Crystal  Symmetry  Case  Theory  Remark  Result
Ag2SO3  P21/c  N on O's site, site 4e at 0.16 0.62 0.13  r2SCAN with HSE06 band edges  -  zero phonon line (electron capture at charge 0) 2.36 eV; relaxation energy (electron capture at charge 0) 0.34 eV; mean phonon energy (electron capture at charge 0) 61 meV; lower bound on the Huang Rhys factor (electron capture at charge 0) 5.6; classical barrier to nonradiative capture (electron capture at charge 0) 3.04 eV; emission peak if radiative (electron capture at charge 0) 2.02 eV
indium antimonate (InSbO4)  P21/c, No. 14  substitutional F impurity at the O site, lattice site 4e (0.17, 0.17, 0.37), growth environment where the defect forms most readily  r2SCAN with HSE06 band edges  -  formation energy with Fermi level at valence band top (charge +1) -2.30 eV; formation energy with Fermi level at valence band top (charge 0) 0.41 eV
calcium zirconium oxide (Ca2Zr3O8)  C2/m, No. 12  native O interstitial  r2SCAN with HSE06 band edges  -  transition level above valence band (-1/-2) 3.09 eV; transition level below conduction band (-1/-2) 2.30 eV
MoRu7 intermetallic  P-6m2, No. 187  (0001) slab, terminated by 4 Ru, with MoRu3 beneath  r²SCAN  -  work function 4.81 eV
Na3InP2O8(001)  C2/m, No. 12  terminated by half a layer of Na, with O beneath, from the bulk band edges  r²SCAN  -  electron affinity 1.53 eV
Mg6GeO8  Fm-3m, No. 225  Mg on the Ge site  r2SCAN with HSE06 band edges  further charges may be stable  transition level above valence band (-1/-2) 2.81 eV; transition level below conduction band (-1/-2) 3.38 eV
lithium orthothioborate (Li3BS3)  Pnma, No. 62  interstitial H atom  HSE  -  transition level above valence band (+1/-1) 1.90 eV; transition level below conduction band (+1/-1) 2.24 eV
Cr0.5Ru0.5Si  P213, No. 198  substitutionally disordered alloy  r²SCAN  -  mixing energy -19.1 meV/atom; interaction parameter -0.152 eV per shared site; density 6.83 g/cm³; volume above Vegard's law 0.3 %
AlScCO(01-12)  R-3m, No. 166  Al-terminated, with O beneath  r²SCAN  -  tensile surface stress averaged over directions 1.5 N/m
gallium rhodium oxide (GaRhO3)  R-3, No. 148  (10-14) slab, O-terminated, with 2 O beneath  r²SCAN  -  filled surface states above valence top 1.02 eV; empty surface states below conduction bottom 0.56 eV; tensile surface stress averaged over directions 2.2 N/m
Pr2AuP3  Pnma  (001) surface, ending in Pr over 2 P  r²SCAN  -  outer atoms move out from slab middle (Pr) -0.81 Å
2H-tungsten diselenide  -  substitutional Pt impurity at the W site, under the most favorable growth conditions for the defect  r2SCAN+rVV10 with HSE06 band edges  -  formation energy with Fermi level in mid gap 3.04 eV